First-principles data

diamond cubic silicon, S–C complex (S_Si–C_i), charge +1, spin 1/2, about Cs symmetry, nucleus: Si with 1 S at 2.26 Å and 3 Si at 2.32 to 2.38 Å, 3.25 Å from the atom with the most spin, mean of 2 alike / r²SCAN on HSE06 geometries / spin density integrated over the atom's Voronoi cell: 0.031 electrons